Computed values

Formula & Space group & System & Method & Remark & Result \\
\hline
Al6AsN5 & P31m & - & DFT (PBEsol) & doubtful & hole effective mass (harmonic mean over directions) 1.605 m_e \\
PdGeS2Se & C2/m & P substituting for S (2-fold site), 1 in 12 & vdW-DF2 & doubtful: it includes the strain energy of another functional's geometry & ΔE_sub 1.4 eV \\
Fe2GeSi & P4/mmm & Al_Si center, substituted fraction x = 1/8 & HSE06 hybrid DFT & - & electronic density of states near the Fermi level (within about 0.4 eV) 0.108 states/eV per atom \\
LaPd4Al2 & I4/mmm & - & DFT-LDA & doubtful: it includes the strain energy of another functional's geometry & ΔEf -0.8 eV per atom \\
Ag4Al3 & R3m & (11-20)-oriented surface, 7.3 Å thick film & HSE06 hybrid DFT & - & computed VBM–CBM gap 0.0 eV \\
Au3Ag4Sn2 & C2/m & neutral V_Au center (next to 6 Ag, 3 Au and 3 Sn), 36 atoms per supercell, pure elements as reference & r2SCAN+rVV10 & doubtful: it includes the strain energy of another functional's geometry & formation energy 0.6 eV \\
B2 RuAl & - & Nb_Al center, substituted fraction x = 1/16 & HSE06 hybrid DFT & - & electronic density of states near the Fermi level (within about 0.4 eV) 0.549 states/eV per atom \\
Sc4In3AlN8 & Pm & - & B3PW91 & - & computed largest gap near EF 2.636 eV; computed HOMO-LUMO gap 2.636 eV \\